1. low-density amorphous InGaZnO4 (5.53 g/cm³), Ga atom (bonded to 4 O at 1.81 to 1.86 Å) (the 3rd highest in coupling of 3 such), defect-free quenched configuration #1: r2SCAN (remark: such values missed their lab check; a learned potential made the glass) quadrupole coupling C_Q of ⁷¹Ga 10.2 MHz, field-gradient asymmetry η 0.35